Crystal & Symmetry & System & Theory & Remark & Result \\
\hline
AlTe & Fm-3m & - & r2SCAN & - & unit cell dimension a 5.841 Å; crystallographic density Dx 5.152 g cm⁻³; average nearest-neighbor distance ⟨dNN⟩ 2.921 Å; shortest center-to-vertex distance in the Al coordination polyhedron 2.921 Å; longest Al–neighbour distance in the first coordination sphere 2.921 Å \\
GaSc3Se3Te3 & Pm & - & rVV10 & without LO-TO splitting & highest optical phonon frequency at Γ 268 cm-1 \\
SnHf₂SSe₅ & Cm, No. 8 & +3% uniaxial strain along [010] & rVV10 & without LO-TO splitting & highest optical phonon frequency at Γ 273 cm-1 \\
Fe₂NaIO₆ & R3, No. 146 & - & SevenNet-0 (machine-learned potential) & - & elastic stiffness coefficient c44 26.49 GPa; Hill-averaged Poisson ratio 0.303; longitudinal wave velocity of the polycrystalline aggregate 4.924 km s⁻¹; polycrystalline transverse sound velocity 2.617 km s⁻¹; θD from the mean sound velocity 376.5 K \\
MgSr₂Te₃ & P-3m1, No. 164 & - & r2SCAN & - & crystallographic density Dx 4.787 g cm⁻³; average nearest-neighbor distance ⟨dNN⟩ 3.188 Å; unit cell dimension a 4.556 Å; unit-cell parameter c 11.24 Å; mean Te-site bond distance (CN = 6) 3.233 Å \\
YAgPb2S4 & P2/m & - & r2SCAN & without LO-TO splitting & highest optical phonon frequency at Γ 283 cm-1 \\
Al₄RhLaSi₂ & P4/mmm, No. 123 & - & HSE06 & - & heat of formation -0.75 eV per atom \\
Ni2GeS4 & I-42m & - & PBEsol & without LO-TO splitting & highest optical phonon frequency at Γ 385 cm-1 \\
AgMn2InTe4 & I-42m & +1.5% biaxial strain in the (001) plane & mBJ & - & largest local magnetic moment (spin contribution) 4.184 μB \\
CaSr₃N₂Br₂ & R-3m, No. 166 & - & LDA (VWN) & - & calculated energy band gap 1.15 eV \\
Zn₂AuCaSi & I4mm, No. 107 & -2.4% uniaxial strain along [100] & PBEsol & - & volume 18.1 A^3/atom \\
MgLi₄N₂ & R-3m, No. 166 & - & RPA@r²SCAN & - & heat of formation -0.44 eV per atom \\
VW₃CN & Imm2, No. 44 & -1.5% biaxial strain in the (010) plane & optB86b-vdW & - & calculated energy band gap 0.00 eV \\
Zn₃SSeTe & Imm2, No. 44 & - & HSE06 & - & unit cell dimension a 4.081 Å; lattice parameter b 4.083 Å; unit-cell parameter c 17.19 Å; crystallographic density Dx 5.041 g cm⁻³; average nearest-neighbor distance ⟨dNN⟩ 2.461 Å; average distance between Zn and its 4 nearest neighbours 2.497 Å \\
GaMg & P-6m2, No. 187 & - & PBEsol & - & electronic density of states near the Fermi level (within about 0.2 eV) 0.367 states/eV per atom; average vF 12.27 10⁵ m/s; G_VRH 16.11 GPa; Hill-averaged Young's modulus 43.65 GPa; elastic stiffness coefficient c11 63.55 GPa; elastic stiffness coefficient c12 37.48 GPa \\
MgBa₅ & P-62m, No. 189 & - & LDA & - & electronic density of states near the Fermi level (within about 0.2 eV) 1.337 states/eV per atom \\
Ni₂LiP₂ & I4/mmm, No. 139 & +4.5% biaxial strain in the (001) plane & r2SCAN & - & out-of-plane strain ε⊥ for the (001) orientation -3.169 % \\
CsKH2 & R3m & - & r²SCAN+D4 & without LO-TO splitting & highest optical phonon frequency at Γ 773 cm-1 \\
Pt₆Ti₂HfSr₃ & Cmmm, No. 65 & - & OFR2 & - & calculated energy band gap 0.00 eV \\
PdV₂BaO₈ & P-3, No. 147 & +2% biaxial strain in the (11-20) plane & PBEsol & - & volume 14.4 A^3/atom \\
TaScN₂O & Ima2, No. 46 & - & WC & - & directionally averaged hole effective mass (harmonic mean) 0.379 m_0 \\
NiPdSi & P4₂/mmc, No. 131 & - & r2SCAN & - & heat of formation -0.45 eV per atom \\
ZnPtHfMg & F-43m, No. 216 & - & LAK & - & electronic density of states near the Fermi level (within about 0.2 eV) 0.410 states/eV per atom; average vF 4.578 10⁵ m/s \\
Ni₂W₃ & C2/m, No. 12 & - & SevenNet-l3i5 (machine-learned potential) & - & B0 229 GPa \\
SiC₂N₄ & Pn-3m, No. 224 & at 2 GPa & LDA & - & mean electronic dielectric constant ε∞ 2.619; isotropically averaged refractive index n(λ → ∞) 1.618; optical birefringence (extraordinary minus ordinary) 0.000 \\
ZrCdIn2 & P4/mmm & - & PBEsol & - & elastic stiffness coefficient c33 155.7 GPa; elastic stiffness coefficient c44 49.21 GPa; Hill-averaged Poisson ratio 0.273; longitudinal wave velocity of the polycrystalline aggregate 4.265 km s⁻¹; polycrystalline transverse sound velocity 2.385 km s⁻¹; θD from the mean sound velocity 286.7 K \\
wurtzite-stannite ZnCu₂SiSe₄ & - & - & PBEsol & - & heat of formation -0.38 eV per atom \\
KPN₂ & Fd-3m, No. 227 & - & PET-OMat-S (machine-learned potential) & - & G_VRH 100.9 GPa; Hill-averaged Young's modulus 252.1 GPa; elastic stiffness coefficient c11 241.9 GPa; elastic stiffness coefficient c12 130.7 GPa; elastic stiffness coefficient c44 150.3 GPa; Hill-averaged Poisson ratio 0.249 \\
Sn₃Si₂Ge & Imm2, No. 44 & -0.5% biaxial strain in the (001) plane & PET-OMat-S+D3(BJ) (machine-learned potential) & - & strain energy 0.354 meV atom⁻¹; average in-plane normal stress (+ tensile, − compressive) -0.435 GPa \\
SnTiBa₂S₆ & Fm-3m, No. 225 & - & PBEsol+DMFT & - & max. long-lived d moment (PM state) 0.059 μB; largest unscreened (instantaneous) d-shell local moment 1.454 μB \\
PtPdCa₂ & Fm-3m, No. 225 & - & PBEsol & - & heat of formation -0.73 eV per atom \\
ScIrGa2 & Cmcm & +3% uniaxial strain along [010] & PET-OMat-S (machine-learned potential) & - & volume 17.3 A^3/atom \\